{"formula": "overlayer of C2H5 on Al-terminated RuAl(100)", "case": "1.07 nm² of surface per periodic cell", "xc": "rev-vdW-DF2", "remark": "not checked against measurements", "mean formation energy per adsorbate (8.4 per nm², against CH4(g) and H2(g)) [eV]": 1.33, "mean formation energy per adsorbate (9.3 per nm², against CH4(g) and H2(g)) [eV]": 1.57}
{"formula": "Zr at the Σ11 (332)[1-10] symmetric tilt grain boundary in bcc Mo", "case": "one solute atom per 0.93 nm²", "xc": "DFT-PBEsol", "remark": "only its sign in r2SCAN was checked against measurements", "Rice-Wang change in the work of separation per solute atom (negative if embrittling) (solute at its most stable site on either fracture surface) [eV]": -0.49}
{"formula": "amorphous 10:1:1 indium-gallium-zinc oxide", "case": "In atom (bonded to 5 O; 3.69 Å from the defect) at interstitial H (charge +1; as a hydroxyl; nearest metals In at 2.6 Å, In at 2.6 Å, In at 3.0 Å, In at 3.1 Å and In at 3.2 Å)", "xc": "LAK on r2SCAN geometries", "remark": "such values missed their lab check, which had only other elements; a learned potential made the glass; includes a lasting rearrangement of the glass", "quadrupole coupling C_Q of ¹¹⁵In [MHz]": 298}
{"formula": "Zn_Al in the outermost atomic layer of Al(111)", "xc": "r2SCAN+rVV10 on rescaled rev-vdW-DF2 geometries", "remark": "the same calculation in rev-vdW-DF2 missed its lab check on pure metals", "substitution energy (Zn taken from solid Zn, Al returned to solid Al) [eV]": 0.06, "segregation energy (from the like site 4.7 Å deep, negative if this site is favored) [eV]": -0.12}
{"formula": "diamond (C)", "case": "Sr_C defect, 1 × 10²⁰ cm⁻³ defects in the -1 charge state, 1 unpaired electron each, excluding scattering by free carriers", "xc": "r2SCAN + T-matrix and Boltzmann transport", "remark": "this method missed its lab check on dopants that give free carriers; leaves out scattering by the defect's spin or reorientation; its structure depends on the supercell's size", "lattice thermal conductivity at 300 K (free paths limited by boundaries to 20 nm) [W/(m K)]": 58.3, "lattice thermal conductivity at 300 K (free paths limited by boundaries to 100 nm) [W/(m K)]": 145, "lattice thermal conductivity at 300 K (free paths limited by boundaries to 1000 nm) [W/(m K)]": 251}
{"formula": "Si3N4 (amorphous)", "case": "reaction Si-N + HF → Si-F + H-N of one molecule with one Si-N bond, average of 3 typical bonds", "xc": "r2SCAN+rVV10", "remark": "this method missed its lab check on reaction energies; a learned potential made the glass; many such bonds gave no path; at some sites the attacked bond doesn't fully break", "reaction energy (from the free gas and the empty glass, negative if favourable) [eV]": 0.01}
{"formula": "Ni2Si", "sg": "Pnma, no. 62", "case": "(012)-oriented surface, outer planes as cut: Si/Si/Ni/Ni at depths of 0.0/0.1/0.4/0.5 Å, axes: 5.0 × 3.7 × 7.0 Å", "xc": "RPBE//rev-vdW-DF2", "remark": "not checked against measurements", "work function [eV]": 4.82, "measured": "Ni2Si (Pnma): work function = 4.94 eV"}
{"formula": "reaction MoH2Cp2* → MoH2(Cp)* + (Cp)* on Si-terminated hexagonal MoSi2(10-11)", "xc": "harmonic transition-state theory on optB88-vdW//rev-vdW-DF2", "remark": "the same calculation in rev-vdW-DF2 missed its lab check on barriers; DFT didn't follow the whole path", "log10 of the forward rate constant in s⁻¹ (200 °C)": 1.4, "log10 of the forward rate constant in s⁻¹ (300 °C)": 3.6, "log10 of the forward rate constant in s⁻¹ (400 °C)": 5.1, "log10 of the backward rate constant in s⁻¹ (300 °C, per site at unit coverages)": -9.0, "log10 of the reaction probability per collision from the gas (300 °C)": -2.2}
{"formula": "conversion of surface-bound cyclo[C(C(C)(CH3))CHCHC(CH3)CHCH] to cyclo[C(C(C)(CH3))CHCHC(CH2)CHCH] by O adatoms, with OH* as co-product, on Ru(0001)", "xc": "rev-vdW-DF2", "remark": "not checked against measurements", "reaction energy (each species adsorbed separately) [eV]": 0.42}
{"formula": "bare Si(100), with buckled dimers (p(2×2))", "case": "C atom (bonded to 2 O and C, and to Si of the surface) of intact adsorbed EtCOOH, coverage 0.85 per nm²", "xc": "r2SCAN+rVV10", "shortest bond length C-O [Å]": 1.39, "longest bond length C-O [Å]": 1.44, "bond length C-C [Å]": 1.51, "bond length C-Si (to the surface) [Å]": 2.03, "height above the adsorbate-free surface's top heavy atom [Å]": 1.5}
{"formula": "monoclinic ZrO2", "case": "Li_Zr defect, charge -3, atom: Zr with 7 O at 1.95 to 2.34 Å, 3.7 Å from the defect", "xc": "DFT-r2SCAN", "Bader charge of Zr (ground state) [e]": 2.62, "change in the Bader charge of Zr (from the perfect crystal) [e]": -0.04}
{"formula": "gaseous TaCl4(OPh)⁻", "case": "doublet, anion of: tetrachloro(phenoxo)tantalum", "xc": "ωB97X-D3(BJ)", "Hirshfeld charge on the Ta atom [e]": 0.49, "least positive Hirshfeld charge on one Cl atom [e]": -0.35, "most positive Hirshfeld charge on one Cl atom [e]": -0.27, "Hirshfeld charge on the phenoxo ligand [e]": -0.27, "Hirshfeld spin population on the Ta atom": 0.78, "lowest Hirshfeld spin population on one Cl atom": 0.05}
{"formula": "cubic Sc2O3", "sg": "Ia-3", "case": "In on Sc's site, on the 8a site with 6 O neighbours at a mean 2.12 Å", "xc": "DD-RSH-CAM", "remark": "this charge state isn't settled", "distance from the In atom to its nearest neighbour, O (charge +2) [Å]": 2.04, "displacement of the In atom from the lattice site (charge +2) [Å]": 0.36, "distance from the In atom to its nearest neighbour, O (charge +1) [Å]": 2.12, "displacement of the In atom from the lattice site (charge +1) [Å]": 0.09, "distance from the In atom to its nearest neighbour, O (charge 0) [Å]": 2.17, "displacement of the In atom from the lattice site (charge 0) [Å]": 0.00}
{"formula": "m-phase Hf0.5Zr0.5O2 (P21/c), uncompensated V_O site fraction 1.56%", "case": "lattice-matched to the polar phase's (111) plane under 0% biaxial strain, own minimum-energy orientation, cation disorder from a single Hf16Zr16O63 SQS", "xc": "r2SCAN+rVV10", "remark": "the monoclinic phase is strongly distorted", "mean Born effective charge of Hf [e]": 5.28, "mean Born effective charge of Zr [e]": 5.18, "mean Born effective charge of O [e]": -2.66}
{"formula": "HfZrO4", "sg": "Pc, no. 7", "case": "Vac_Zr defect, ordered alloy, ground-state structure in each charge state", "xc": "DFT-HSE06", "remark": "not checked against measurements", "transition level above the valence band top at a hydrostatic volume change of -1.5% (-2/-4) [eV]": 2.026, "transition level above the valence band top at a hydrostatic volume change of +1.5% (-2/-4) [eV]": 1.934, "transition level above the valence band top at -2% biaxial strain in the (001) plane (-2/-4) [eV]": 2.123, "transition level above the valence band top at +2% biaxial strain in the (001) plane (-2/-4) [eV]": 1.849, "transition level above the valence band top at -1% strain under uniaxial stress along [100] (-2/-4) [eV]": 2.003, "transition level above the valence band top at +1% strain under uniaxial stress along [100] (-2/-4) [eV]": 1.954}
{"formula": "Si0.5Ge0.5(100)-(2×1) with its dimer atoms each bearing one H", "case": "etch step (*Si)2(*SiH)GeF + HF(g) + H2O(g) → (*Si)2GeF2 + *SiH2 + H2O(g) (HF breaking the Ge-Si dimer bond, with H2O as the proton's relay), initial bond lengths at one Ge site: Ge–F 1.76 Å, Ge–Si 2.40, 2.41, 2.45 Å, cell area 1.22 nm²", "xc": "ωB97M-V//r2SCAN+rVV10", "remark": "r2SCAN+rVV10 missed its lab check on barriers; one random arrangement of the alloy", "activation barrier (from the adsorbed state) [eV]": 1.70, "transition-state energy (relative to the separated reactants) [eV]": 0.79, "reverse barrier (from the adsorbed products) [eV]": 1.90}
{"formula": "gas-phase reaction AlH2(NMe2) → AlH3 + MeN=CH2", "xc": "transition-state theory on ωB97M-V//PBE0-D3(BJ)", "remark": "not checked against measurements; the saddle lies below the separated products", "log10 of the high-pressure rate constant in s⁻¹ (200 °C)": -4.4, "log10 of the high-pressure rate constant in s⁻¹ (300 °C)": -1.3, "log10 of the high-pressure rate constant in s⁻¹ (400 °C)": 0.9}
{"formula": "a-SiO2 (1.4 free OH nm⁻²)", "case": "etch step (*O)3Si(OH) + HCl(g) → (*O)3SiCl + H2O(g) (HCl replacing OH), Si site with initial Si-O bond lengths of 1.62, 1.63, 1.65 and 1.66 Å, cleavage of the 1.62 Å bond, 1.45 nm² surface cell", "xc": "HSE06-D3(BJ)//r2SCAN+rVV10 with a ωB97M-V cluster correction", "remark": "not checked against measurements; one patch of a glass that a learned potential made; one site of one small amorphous model; the surface is metastable, as it has a lower form", "adsorption energy before reaction (negative if bound) [eV]": -0.36, "reaction energy (from the separated reactants to the separated products) [eV]": 0.13, "reaction energy (from the separated reactants to the adsorbed products, before desorption) [eV]": 0.07, "desorption energy of the gaseous product [eV]": 0.06}
{"formula": "CH2C(CH2)N on Ni/Si-terminated NiSi(111)", "xc": "rev-vdW-DF2", "remark": "the surface itself rearranges", "net Bader charge on the adsorbate [e]": -1.96, "work function change on adsorption (one adsorbate per 1.16 nm²) [eV]": -0.52, "highest harmonic wavenumber of the adsorbate [cm-1]": 3037}
{"formula": "iron-doped Hf0.5Zr0.5O2 in the polar Pca2_1 phase, Fe on 18.8% of cation sites with compensating V_O on 4.69% of O sites", "case": "σ = 0, Hf13Zr13Fe6O61 SQS (one configuration), homogeneous P reversal through P4_2/nmc", "xc": "HSE06 on r2SCAN+rVV10 geometries", "remark": "an electronic state is unsure; the tetragonal structure is no minimum here, so the path may pass by others", "calculated band gap (at the transition state) [eV]": 3.51}
{"formula": "amorphous 1:2:1 indium-gallium-zinc oxide", "case": "O atom (bonded to 2 In and 1 Ga; 2.92 Å from the defect) at interstitial H (charge -1; as H on metal; nearest metals Ga at 1.6 Å, Ga at 2.4 Å, Ga at 2.7 Å, Ga at 2.8 Å and Zn at 3.4 Å)", "xc": "DFT-r2SCAN", "remark": "such values missed their lab check; a learned potential made the glass; usually not the lowest form at this charge", "quadrupole coupling C_Q of ¹⁷O [MHz]": 6.08, "field-gradient asymmetry η": 0.47}
{"formula": "F adsorbed on clean W(110), coverage 7.1 nm⁻²", "case": "reaction F(g) → F(surface), simulation cell with a 0.85 nm² cross-section parallel to the surface", "xc": "RPBE//r2SCAN+rVV10", "remark": "r2SCAN+rVV10 missed its lab check", "mean reaction energy (from zero up to this coverage) [eV]": -4.53}
{"formula": "zinc-blende GaAs", "sg": "F-43m", "case": "Nb on Ga's site", "xc": "DD-RSH-CAM", "highest stable charge [e]": 1, "lowest stable charge [e]": 0.00}
{"formula": "gaseous TeI2", "case": "name: tellurium diiodide", "xc": "CCSD(T)//ωB97X-D3(BJ)", "remark": "not checked against measurements; probably a little low, as the bonds to iodine come out too short", "vertical electron affinity [eV]": 1.20, "anion vertical detachment energy [eV]": 3.37}